First-principles data

| compound | system | method | remark | result |
|---|---|---|---|---|
| freestanding (111)-oriented Hf0.5Zr0.5O2 thin film 5 cation layers thick, cut from the ferroelectric orthorhombic Pca2_1 phase | c is the polar axis, cation planes alternate between Hf and Zr, top and bottom surfaces each carry 4 excess O as peroxide per cell (45 Å²) | PBEsol on r²SCAN+rVV10 geometries | not checked against measurements | vacuum-level shift on going from the negatively to the positively polarised face -1.02 eV |
| freestanding (111)-oriented ZrO2 thin film 5 cation layers thick, cut from the ferroelectric orthorhombic Pca2_1 phase | polar axis along c, under -1.5% biaxial strain, clean surfaces | r²SCAN+rVV10 | not checked against measurements; it may have no barrier to the lower form; only metastable | vacuum-level shift on going from the negatively to the positively polarised face -1.97 eV |
| freestanding (111)-oriented HfO2 thin film 5 cation layers thick, cut from the ferroelectric orthorhombic Pca2_1 phase | polar axis c, 1 O²⁻ added on the positive face and 1 O²⁻ removed from the negative face per 45 Å² cell | r²SCAN+rVV10 | not checked against measurements | vacuum-level shift on going from the negatively to the positively polarised face 0.42 eV; shift in bulk-based ionization potential from the bare-slab value (averaged over both surfaces) -1.22 eV |